{"formula": "MgCu2In", "sg": "P63/mmc", "case": "point defect Mg_Cu[0], 32-atom cell", "xc": "DFT-LDA", "density of states within about 0.4 eV of the Fermi level [states/eV per atom]": 0.273}
{"formula": "Fe13Ge3", "sg": "Pm-3m", "case": "point defect Ru_Ge, 1 in 6", "xc": "GGA-PBEsol", "density of states within about 0.4 eV of the Fermi level [states/eV per atom]": 0.967, "spin polarisation near the Fermi level [%]": -0.33, "net spin moment of the cell [μB]": 52.64, "largest spin moment on one atom [μB]": 2.447}
{"formula": "TaNb2W4Mo", "sg": "Pmmm", "case": "point defect Mo_Ta[0], 32-atom cell", "xc": "mBEEF", "density of states within about 0.4 eV of the Fermi level [states/eV per atom]": 0.496}
{"formula": "V5P3", "sg": "P63/mcm", "case": "point defect Te_P, 1 in 12", "xc": "r2SCAN+D3(BJ)-ATM+SOC", "density of states within about 0.4 eV of the Fermi level [states/eV per atom]": 0.852}